Ta2Pt2Cu3O12 [Pn-3] was studied in r2SCAN+U, where its crystal density equals 8.99 g/cm^3 and its energy relative to the most stable decomposition products equals 22 meV per atom.